r2SCAN+rVV10 gives Al1 Ga1 K2 Se4 in I-4, no. 82 a hole mass (in the ab plane) of 1.2 m_e and a hole mass (along c) of 0.48 m_e.
r2SCAN+rVV10 gives La2 Se6 Tl3 U1 in C2/m, no. 12 a hole mass (along b) of 14 m_e, a hole mass (at 8° from a) of 15 m_e and a hole mass (at 8° from the normal to the ab plane) of 34 m_e.
r2SCAN+rVV10 gives RbAgHCl3 in C2/m a hole mass (along b) of 0.91 m_e, a hole mass (at 3° from c) of 1.9 m_e and a hole mass (at 3° from the normal to the bc plane) of 14 m_e.
r2SCAN meta-GGA predicts that thallium tungstate in P-3m1, no. 164 has a hole mass (in the ab plane) of 3.1 m_e and a hole mass (along c) of 1.6 m_e.